Cs₈Rb₂Hf₅O₂F₃₀ (P1̄, #2) / r²SCAN+rVV10 / shear modulus 14 GPa / Young's modulus 36 GPa
K2NiO3 (Cmcm) / r²SCAN+U / shear modulus 23 GPa / Young's modulus 60 GPa
Y₃AgCuAuTe₆ (P3, #143) / r2SCAN / shear modulus 18 GPa / Young's modulus 48 GPa
nickel oxide (Ni₅O₇) (C2/m, #12) / r²SCAN+U / shear modulus 81 GPa / Young's modulus 205 GPa